Q: What does r2SCAN meta-GGA give for MoBe12 (I4/mmm)?
A: The worst-axis resistivity scaling figure of merit ρ_0 × λ is 28.8 ×10⁻¹⁶ Ω m².

Q: What does r2SCAN meta-GGA give for monoclinic CaY₂ScSe₄ (P2/m)?
A: The worst-axis resistivity scaling figure of merit ρ_0 × λ is 18.1 ×10⁻¹⁶ Ω m².

Q: What does r2SCAN meta-GGA give for hexagonal Mg₃Pt₃In₂ (P6₃/mcm)?
A: The worst-axis resistivity scaling figure of merit ρ_0 × λ is 16.8 ×10⁻¹⁶ Ω m².

Q: What does r2SCAN meta-GGA give for Cu5ZnSi (Cmcm)?
A: The worst-axis resistivity scaling figure of merit ρ_0 × λ is 17.5 ×10⁻¹⁶ Ω m².

Q: What does r2SCAN meta-GGA give for tetragonal Pd₃ZnAl₂ (P4/mmm)?
A: The worst-axis resistivity scaling figure of merit ρ_0 × λ is 9.24 ×10⁻¹⁶ Ω m².

Task: estimate the r2SCAN+rVV10 result for monoclinic MoBi₂S (C2/m).
Answer: worst-axis resistivity scaling figure of merit ρ_0 × λ 202 ×10⁻¹⁶ Ω m²

Q: What does r2SCAN meta-GGA give for trigonal Sc₂Pt₃In (P3̄m1)?
A: The worst-axis resistivity scaling figure of merit ρ_0 × λ is 13.6 ×10⁻¹⁶ Ω m².

Task: estimate the r2SCAN meta-GGA result for orthorhombic Sr₂Mg₅In₃ (Ibam).
Answer: worst-axis resistivity scaling figure of merit ρ_0 × λ 29.9 ×10⁻¹⁶ Ω m²

Q: What does r2SCAN meta-GGA give for hexagonal BaZn₃ (P6₃/mmc)?
A: The worst-axis resistivity scaling figure of merit ρ_0 × λ is 67.1 ×10⁻¹⁶ Ω m².

Q: What does r2SCAN meta-GGA give for Pd2Au2Zn7 (C2/m)?
A: The worst-axis resistivity scaling figure of merit ρ_0 × λ is 16.6 ×10⁻¹⁶ Ω m².

Q: What does r2SCAN meta-GGA give for orthorhombic Sr₂AuGe₃ (Fmmm)?
A: The worst-axis resistivity scaling figure of merit ρ_0 × λ is 132 ×10⁻¹⁶ Ω m².

Q: What does r2SCAN meta-GGA give for rhombohedral Ta₃Fe₈Pt (R3m)?
A: The worst-axis resistivity scaling figure of merit ρ_0 × λ is 25.0 ×10⁻¹⁶ Ω m² and the current spin polarization is 32 %.

Q: What does r2SCAN meta-GGA give for SmCoGe2 (Cmcm)?
A: The worst-axis resistivity scaling figure of merit ρ_0 × λ is 39.7 ×10⁻¹⁶ Ω m².

Task: estimate the r2SCAN meta-GGA result for tetragonal YCu₃Ga₄ (P4/mmm).
Answer: worst-axis resistivity scaling figure of merit ρ_0 × λ 21.1 ×10⁻¹⁶ Ω m²

Task: estimate the r2SCAN meta-GGA result for Z-phase CrNbN.
Answer: worst-axis resistivity scaling figure of merit ρ_0 × λ 348 ×10⁻¹⁶ Ω m²

Task: estimate the r2SCAN meta-GGA result for orthorhombic SrCoGe₃ (Cmmm).
Answer: worst-axis resistivity scaling figure of merit ρ_0 × λ 56.8 ×10⁻¹⁶ Ω m²

Task: estimate the r2SCAN meta-GGA result for tetragonal La₂PdAl (P4/mmm).
Answer: worst-axis resistivity scaling figure of merit ρ_0 × λ 22.8 ×10⁻¹⁶ Ω m²

Task: estimate the r2SCAN meta-GGA result for orthorhombic Mg₈IrSn₂ (Immm).
Answer: worst-axis resistivity scaling figure of merit ρ_0 × λ 26.6 ×10⁻¹⁶ Ω m²

Q: What does r2SCAN+rVV10 give for La2GeSe (P4/mmm)?
A: The worst-axis resistivity scaling figure of merit ρ_0 × λ is 49.9 ×10⁻¹⁶ Ω m².

Q: What does r2SCAN+U+rVV10 give for monoclinic Cu₂RhBr₆ (C2/m)?
A: The worst-axis resistivity scaling figure of merit ρ_0 × λ is 542 ×10⁻¹⁶ Ω m² and the current spin polarization is -100 %.

Task: estimate the r2SCAN meta-GGA result for hexagonal CaCuSn (P6̄m2).
Answer: worst-axis resistivity scaling figure of merit ρ_0 × λ 33.1 ×10⁻¹⁶ Ω m²

Task: estimate the r2SCAN meta-GGA result for Ca2Ag4In3 (P-3m1).
Answer: worst-axis resistivity scaling figure of merit ρ_0 × λ 25.4 ×10⁻¹⁶ Ω m²

Q: What does r2SCAN meta-GGA give for tetragonal CoPd₃ (I4/mmm)?
A: The worst-axis resistivity scaling figure of merit ρ_0 × λ is 11.8 ×10⁻¹⁶ Ω m² and the current spin polarization is 31 %.

Task: estimate the r2SCAN meta-GGA result for orthorhombic Ca₃La₃Ni₄ (Amm2).
Answer: worst-axis resistivity scaling figure of merit ρ_0 × λ 34.7 ×10⁻¹⁶ Ω m²

Task: estimate the r2SCAN meta-GGA result for Sc3ZrTi (Amm2).
Answer: worst-axis resistivity scaling figure of merit ρ_0 × λ 60.9 ×10⁻¹⁶ Ω m² and current spin polarization 25 %

Q: What does r2SCAN meta-GGA give for tetragonal Zr₂MnPt (P4/mmm)?
A: The worst-axis resistivity scaling figure of merit ρ_0 × λ is 46.5 ×10⁻¹⁶ Ω m².

Task: estimate the r2SCAN meta-GGA result for tetragonal Rh₄Pt₂Sn₂B (I4/mmm).
Answer: worst-axis resistivity scaling figure of merit ρ_0 × λ 22.6 ×10⁻¹⁶ Ω m²

Task: estimate the r2SCAN meta-GGA result for monoclinic Ca₃Ga₄Ge₄ (C2/m).
Answer: worst-axis resistivity scaling figure of merit ρ_0 × λ 49.1 ×10⁻¹⁶ Ω m²

Task: estimate the r2SCAN meta-GGA result for tetragonal Li₂Ag₂Au₂InAl (P4̄m2).
Answer: worst-axis resistivity scaling figure of merit ρ_0 × λ 11.3 ×10⁻¹⁶ Ω m²

Task: estimate the r2SCAN meta-GGA result for orthorhombic SrMgNiZn₂ (Imm2).
Answer: worst-axis resistivity scaling figure of merit ρ_0 × λ 16.6 ×10⁻¹⁶ Ω m²

Task: estimate the r2SCAN meta-GGA result for orthorhombic Sc₅Ga₂Ge₂ (Cmce).
Answer: worst-axis resistivity scaling figure of merit ρ_0 × λ 36.6 ×10⁻¹⁶ Ω m²

Q: What does r2SCAN meta-GGA give for ScMnPd6 (P4/mmm)?
A: The worst-axis resistivity scaling figure of merit ρ_0 × λ is 16.8 ×10⁻¹⁶ Ω m².